Simulation summary

| crystal | method | remark | result |
|---|---|---|---|
| amorphous Al66La34 oxide | r2SCAN+rVV10 | a learned potential made the glass | material density 4.562 g/cm³; Young's modulus (Y) 111.534 GPa; avg. CN of cations 5.383; average bond length 2.133 Å; per-atom formation energy -3.431 eV/atom |
| glassy As₃₉Se₄₂S₁₉ | r2SCAN+rVV10 | a learned potential made the glass; its conductivities tend to be high | Cahill minimum lattice thermal conductivity at 300 K 0.28 W/(m K); Cahill minimum lattice thermal conductivity κ_min at high temperature 0.28 W/(m K); longitudinal speed of sound 2.27 km/s; transverse sound velocity 1.20 km/s |